Calculated properties

An O atom (bonded to 3 Ga; 3.72 Å from the defect) at an O vacancy holding one H (charge +1; as H on metal; the missing O was bonded to 3 Ga and 1 Zn; nearest metals Ga at 1.7 Å, Ga at 2.1 Å, Ga at 2.3 Å, Zn at 2.8 Å and Ga at 3.5 Å) in amorphous ternary oxide containing gallium and zinc in a mole ratio of 5 to 1 was studied in DFT-r2SCAN (remark: not checked against measurements; a learned potential made the glass; without the cell's charged background, about 0.2 eV higher per unit of positive charge; with the core hole its sign may differ), where its O 1s binding energy shift without final-state effects, relative to the O average in the defect-free film equals 0.12 eV and its O 1s binding energy shift without final-state effects, relative to the same atom in the absence of the defect equals 0.19 eV.
An O atom (bonded to 1 Ga and 2 Zn; 2.78 Å from the defect) at an O vacancy (charge +2; the missing O was bonded to 2 Ga and 1 Zn; nearest metals Zn at 2.2 Å, Ga at 2.7 Å, Ga at 3.3 Å, Ga at 3.5 Å and Zn at 3.5 Å) in amorphous ternary oxide containing gallium and zinc in a mole ratio of 2 to 1 was studied in DFT-r2SCAN (remark: not checked against measurements; a learned potential made the glass; without the cell's charged background, about 0.2 eV higher per unit of positive charge; with the core hole its sign may differ), where its O 1s binding energy shift without final-state effects, relative to the O average in the defect-free film equals -0.37 eV and its O 1s binding energy shift without final-state effects, relative to the same atom in the absence of the defect equals 0.38 eV.
An O atom (bonded to 2 In, 1 Ga and 1 Zn; 2.40 Å from the defect) at an O vacancy holding one H (charge -1; as H on metal; the missing O was bonded to 3 In and 1 Ga; nearest metals In at 2.2 Å, In at 2.6 Å, Ga at 2.7 Å, In at 2.8 Å and In at 3.3 Å) in amorphous mixed oxide of indium, gallium and zinc in the atomic proportions 5:1:6 was studied in DFT-r2SCAN (remark: not checked against measurements; a learned potential made the glass; it may ionize in a larger cell; metals trap two of the electrons, and in HSE06 such forms are almost never as stable as charge +1; without the cell's charged background, about 0.2 eV higher per unit of positive charge; with the core hole its sign may differ), where its O 1s binding energy shift without final-state effects, relative to the O average in the defect-free film equals -0.25 eV and its O 1s binding energy shift without final-state effects, relative to the same atom in the absence of the defect equals -0.22 eV.
Within DFT-r2SCAN, an O atom (bonded to 2 Ga and 1 Zn; 3.03 Å from the defect) at an O vacancy with one H 2.5 Å away (charge -1; as H on metal; the missing O was bonded to 1 Ga and 2 Zn; the metals nearest to the vacant site are Ga at 1.6 Å, Zn at 1.7 Å, Zn at 2.2 Å, Ga at 2.9 Å and Ga at 3.3 Å) in amorphous Ga-Zn oxide (Ga:Zn = 1:1) (remark: not checked against measurements; a learned potential made the glass; metals trap two of the electrons; without the cell's charged background, about 0.2 eV higher per unit of positive charge; with the core hole its sign may differ) is found to have an O 1s binding energy shift without final-state effects, relative to the O average in the defect-free film of -0.07 eV and an O 1s binding energy shift without final-state effects, relative to the same atom in the absence of the defect of -0.46 eV.
Within DFT-r2SCAN, an O atom (bonded to 1 In, 1 Ga and 1 Zn; 3.06 Å from the defect) at an O vacancy (charge +2; the missing O was bonded to 1 In, 1 Ga and 1 Zn; nearest metals In at 2.2 Å, Ga at 2.5 Å, Zn at 2.7 Å, Zn at 2.7 Å and In at 3.5 Å) in amorphous mixed oxide of indium, gallium and zinc in the atomic proportions 3:2:1 (remark: not checked against measurements; a learned potential made the glass; without the cell's charged background, about 0.2 eV higher per unit of positive charge; with the core hole its sign may differ) is found to have an O 1s binding energy shift without final-state effects, relative to the O average in the defect-free film of -0.44 eV and an O 1s binding energy shift without final-state effects, relative to the same atom in the absence of the defect of 0.14 eV.
An O atom (bonded to 1 In and 2 Ga; 3.80 Å from the defect) at an O vacancy holding one H (charge -1; as H on metal; the missing O was bonded to 1 In and 2 Ga; nearest metals Ga at 1.8 Å, In at 2.1 Å, Ga at 2.1 Å, Ga at 3.4 Å and Ga at 3.6 Å) in amorphous ternary oxide containing indium and gallium in a mole ratio of 1 to 5 was studied in DFT-r2SCAN (remark: not checked against measurements; a learned potential made the glass; metals trap two of the electrons, and in HSE06 such forms are almost never as stable as charge +1; without the cell's charged background, about 0.2 eV higher per unit of positive charge; with the core hole its sign may differ), where its O 1s binding energy shift without final-state effects, relative to the O average in the defect-free film equals -0.01 eV and its O 1s binding energy shift without final-state effects, relative to the same atom in the absence of the defect equals -0.09 eV.